{"compound": "Nb2F5", "space_group": "Im-3m, #229", "system": "neutral point defect V_Nb, 42-site supercell, μ_Nb at the Nb-rich limit", "method": "r²SCAN", "defect formation energy [eV]": 4.43}
{"compound": "TlAu3O6", "space_group": "C2/m, #12", "system": "free-standing 2D crystal, 2 ML", "method": "HSE06+D3", "mean distance to the nearest neighbour [Å]": 1.999, "height between the outermost atoms [Å]": 5.210, "mean spacing of the layers [Å]": 3.642}
{"compound": "Ta2SnSe4", "space_group": "Imm2, #44", "system": "(100) facet, 8.5 Å thick", "method": "r²SCAN", "work function [eV]": 4.32}
{"compound": "Mo2Rh2Pt5", "space_group": "C2/m, #12", "method": "PET-MAD-S 1.6 (machine-learned potential)", "shear modulus (Hill average) [GPa]": 111.5, "Young's modulus (Hill average) [GPa]": 290.4, "Poisson's ratio (Hill average)": 0.302, "longitudinal speed of sound in a polycrystal [km/s]": 4.810, "transverse speed of sound in a polycrystal [km/s]": 2.561, "elastic Debye temperature [K]": 346.2}
{"compound": "MgAuSb", "space_group": "I-4m2, #119", "system": "point defect Sn_Sb, doped with 25% tin and biaxially strained by -2% in the (001) plane", "method": "r²SCAN+D3(BJ)", "density of states within about 0.4 eV of the Fermi level [states/eV per atom]": 0.178}
{"compound": "Sc3Pt2Sn3", "space_group": "P-62m", "system": "(10-10) surface, 12.8 Å film", "method": "r²SCAN", "mean distance to the nearest neighbour [Å]": 2.771, "distance between the film's outermost nuclei [Å]": 11.18, "shortest distance between two atoms [Å]": 2.698}
{"compound": "LiCaCoH6", "space_group": "F-43m, #216", "system": "(110) facet, 4.7 Å thick", "method": "HSEsol", "ionization energy [eV]": 6.42}
{"compound": "Pt2Si3", "space_group": "P6_3/mmc, #194", "system": "point defect Ga_Si (6-fold site), 1 out of 24", "method": "GGA-PBEsol", "density of states within about 0.4 eV of the Fermi level [states/eV per atom]": 0.292}
{"compound": "Zr4AsN2S", "space_group": "P-6m2, #187", "method": "GGA-PBEsol", "elastic constant C33 [GPa]": 323.8, "elastic constant C44 [GPa]": 146.6, "Poisson's ratio (Hill average)": 0.256, "longitudinal speed of sound in a polycrystal [km/s]": 6.905, "transverse speed of sound in a polycrystal [km/s]": 3.954, "elastic Debye temperature [K]": 530.9}
{"compound": "SrGaTaO5", "space_group": "C2/c, #15", "method": "DD-RSH-CAM", "median energy of the optical transitions [eV]": 12.19}
{"compound": "KFeF3", "space_group": "Pm-3m, #221", "system": "point defect Sr_K, 1 out of 8", "method": "r²SCAN", "spin polarisation near the Fermi level [%]": -99.72, "net spin moment of the cell [μB]": 31, "largest spin moment on one atom [μB]": 3.476}
{"compound": "MgSc4C2S", "space_group": "P-6m2, #187", "method": "PET-OMat-S (machine-learned potential)", "shear modulus (Hill average) [GPa]": 37.61, "Young's modulus (Hill average) [GPa]": 96.19, "elastic constant C11 [GPa]": 172.1, "elastic constant C12 [GPa]": 46.79, "elastic constant C13 [GPa]": 23.52, "elastic constant C33 [GPa]": 131.1}
{"compound": "Ba2Bi", "space_group": "I4/mmm", "system": "neutral Ba vacancy (8-fold site), 30-atom cell", "method": "r²SCAN", "mean outward shift of the defect site's first shell of neighbours [Å]": -0.153, "largest shift of a host atom [Å]": 0.455}
{"compound": "La3CuSiS7", "space_group": "P6_3, #173", "system": "point defect Bi_Si, 1 out of 4", "method": "r²SCAN+D3(BJ)-ATM", "substitution energy [eV]": 3.45}
{"compound": "Ba2Sr6Ca", "space_group": "C2/m, #12", "system": "(100) facet, 12.6 Å thick", "method": "r²SCAN", "work function [eV]": 2.46}
{"compound": "Pb2CdI6", "space_group": "P-31m, #162", "method": "rev-vdW-DF2", "lowest optical phonon at the zone centre (negative if imaginary) [cm⁻¹]": 13.31}
{"compound": "CeNi2P2", "space_group": "I4/mmm", "method": "GGA-PBEsol", "density of states within about 0.2 eV of the Fermi level [states/eV per atom]": 1.048}
{"compound": "MoWP2O8F2", "space_group": "P-1, #2", "method": "WC", "remark": "doubtful: it includes the strain energy of another functional's geometry", "energy of formation [eV/atom]": -2.09}
{"compound": "MnPd12Au3", "space_group": "P4/mmm, #123", "system": "neutral point defect V_Au (site 2 of 2), 32-atom supercell", "method": "r²SCAN", "remark": "doubtful", "net spin moment of the cell [μB]": 13.4}
{"compound": "Ti2WAl", "space_group": "Fm-3m", "system": "(110) surface, 4.5 Å film", "method": "HSE", "remark": "doubtful: it includes the strain energy of another functional's geometry", "surface energy [J/m2]": 2.43}
{"compound": "B2 ScZn", "system": "point defect Al_Zn, 1 out of 16", "method": "r²SCAN+D3(BJ)-ATM", "density of states within about 0.4 eV of the Fermi level [states/eV per atom]": 0.720}
{"compound": "ordered Mg0.5Zn0.5Pd", "space_group": "P4/mmm, #123", "method": "vdW-DF3-opt1", "remark": "doubtful: it includes the strain energy of another functional's geometry", "energy of formation [eV/atom]": -0.66}
{"compound": "BeCN2", "space_group": "I-4m2, #119", "system": "(100) facet, 11.8 Å thick", "method": "r²SCAN+rVV10", "surface energy [J/m2]": 0.66}
{"compound": "Sr2YRh4Sb3", "space_group": "P-4m2, #115", "system": "neutral point defect Sb_i, 30-atom supercell, elemental reference states", "method": "PET-OMat-S (machine-learned potential)", "defect formation energy [eV]": 0.88}